trigonal Ni3Au2CuSn6 [P-31m] / SCAN+rVV10 / near-Fermi-level density of states (DOS, window half-width ≈ 0.4 eV) 0.412 states/eV per atom
trigonal La3AuAl3Si2 [P31m], neutral aluminum on the silicon site, 27-atom supercell / MS2 / near-Fermi-level density of states (DOS, window half-width ≈ 0.4 eV) 0.432 states/eV per atom
hexagonal HfTaNb4N6 [P-6m2], oxygen atom occupying a nitrogen lattice site (next to 3 Nb and 3 Ta), 1 out of 24 / r²SCAN / near-Fermi-level density of states (DOS, window half-width ≈ 0.4 eV) 0.191 states/eV per atom
orthorhombic PdPtSi2 [Pmn21] / AM05 / near-Fermi-level density of states (DOS, window half-width ≈ 0.4 eV) 0.272 states/eV per atom
tetragonal Hf4MnRh3 [P4/mmm] / rVV10 / near-Fermi-level density of states (DOS, window half-width ≈ 0.4 eV) 0.705 states/eV per atom
MgHfAs2 [R3m], Bi substituting for As (site 1 of 2), 1 in 32 / r²SCAN / near-Fermi-level density of states (DOS, window half-width ≈ 0.4 eV) 0.207 states/eV per atom
cubic Nb3Te [Pm-3n], nitrogen atom occupying a tellurium lattice site, 1 out of 8 / HSE06 / near-Fermi-level density of states (DOS, window half-width ≈ 0.4 eV) 0.394 states/eV per atom
orthorhombic Hf2TiNi4Ge4 [Immm], neutral titanium on the nickel site, 33-atom supercell / r²SCAN+rVV10 / near-Fermi-level density of states (DOS, window half-width ≈ 0.4 eV) 0.513 states/eV per atom
trigonal Mg3Y3PdGa2 [P31m], neutral missing yttrium atom, 27-atom supercell / r²SCAN / near-Fermi-level density of states (DOS, window half-width ≈ 0.4 eV) 0.714 states/eV per atom
trigonal Co7Ag5Cu2 [P3m1], nickel atom occupying a cobalt lattice site (site 1 of 7), dopant: Ni, 3.57% / vdW-DF2 / near-Fermi-level density of states (DOS, window half-width ≈ 0.4 eV) 0.753 states/eV per atom / electron spin polarization in an energy window around EF -60.16 % / net spin magnetization integrated over the cell 46.45 Bohr magnetons / largest atomic spin magnetic moment 1.739 Bohr magnetons
VSe5, two-dimensional (2D) nanosheet / r²SCAN (remark: doubtful) / near-Fermi-level density of states (DOS, window half-width ≈ 0.4 eV) 0.206 states/eV per atom
trigonal Ga5Al3N6As2 [P3m1], germanium atom occupying an arsenic lattice site (next to 4 Ga), 1 out of 6 / LDA / near-Fermi-level density of states (DOS, window half-width ≈ 0.4 eV) 0.118 states/eV per atom
monoclinic Sc2Au2Zn3 [C2/m], neutral missing scandium atom, 28-atom supercell / r²SCAN / near-Fermi-level density of states (DOS, window half-width ≈ 0.4 eV) 0.520 states/eV per atom
tetragonal Co3Ga2Al [P4/mmm], neutral cobalt on the aluminum site, 24-atom supercell / SCAN+rVV10 / near-Fermi-level density of states (DOS, window half-width ≈ 0.4 eV) 0.480 states/eV per atom / electron spin polarization in an energy window around EF 10.28 % / net spin magnetization integrated over the cell 9.605 Bohr magnetons / largest atomic spin magnetic moment 2.149 Bohr magnetons
orthorhombic Ti3VN2 [Imma] / vdW-DF-cx / near-Fermi-level density of states (DOS, window half-width ≈ 0.4 eV) 0.599 states/eV per atom
tetragonal Mn6SiGeC2 [I-42m] / r²SCAN / near-Fermi-level density of states (DOS, window half-width ≈ 0.4 eV) 0.465 states/eV per atom / electron spin polarization in an energy window around EF -15.87 % / largest atomic spin magnetic moment 3.289 Bohr magnetons